{"compound": "tantalum molybdenum nitride TaMoN2", "space_group": "No. 187", "method": "r2SCAN", "elastic Debye temperature [K]": 612.0}
{"compound": "Ni-Cu-Pt compound NiCuPt", "space_group": "No. 74", "system": "at p = 4.5 GPa", "method": "PBEsol", "density of states within about 0.2 eV of the Fermi level [states/eV per atom]": 1.228, "spin polarisation near the Fermi level [%]": -55.97, "largest spin moment on one atom [μB]": 0.461}
{"compound": "BaRu2AsP", "space_group": "I4mm", "method": "r2SCAN", "elastic constant C33 [GPa]": 99.23, "elastic constant C44 [GPa]": 32.89, "Poisson's ratio (Hill average)": 0.279, "longitudinal speed of sound in a polycrystal [km/s]": 4.640, "transverse speed of sound in a polycrystal [km/s]": 2.570, "elastic Debye temperature [K]": 310.5}
{"compound": "MgAu5Sn", "space_group": "P4/mmm", "method": "HSEsol", "density of states within about 0.2 eV of the Fermi level [states/eV per atom]": 0.321}
{"compound": "ZrTeHI", "space_group": "R3m", "method": "HSE06+D3(BJ)", "formation energy [eV/atom]": -1.13}
{"compound": "PbWO3", "space_group": "Cmmm", "method": "PBEsol", "formation energy [eV/atom]": -1.61}
{"compound": "B7NSb6", "space_group": "I-4m2", "method": "r2SCAN", "density [g/cm³]": 5.954, "mean distance to the nearest neighbour [Å]": 2.184, "lattice constant a [Å]": 3.603, "lattice constant c [Å]": 35.23, "mean distance from the Sb site to its 4 nearest neighbours [Å]": 2.239}
{"compound": "Ru-Al compound Ru2Al3", "space_group": "No. 139", "method": "HSE03", "density of states within about 0.2 eV of the Fermi level [states/eV per atom]": 0.201}
{"compound": "Ba3Bi2C7", "space_group": "I4/mmm", "method": "r2SCAN", "density [g/cm³]": 6.364, "mean distance to the nearest neighbour [Å]": 2.471, "lattice constant a [Å]": 4.342, "lattice constant c [Å]": 25.30, "mean distance from the C site to its first shell of neighbours [Å]": 2.417}
{"compound": "zinc gallium aluminum oxide Zn4GaAlO7", "space_group": "No. 194", "method": "MACE-MPA-0 (machine-learned potential)", "lowest optical phonon at the zone centre (negative if imaginary) [cm⁻¹]": 27.31}
{"compound": "gold indium oxide AuInO2", "space_group": "No. 166", "method": "MACE-MPA-0 (machine-learned potential)", "remark": "without LO-TO splitting", "highest zone-center phonon frequency [cm-1]": 532}
{"compound": "Ta6AlGa", "space_group": "Amm2", "method": "PBEsol", "volume [Å³/atom]": 16.9}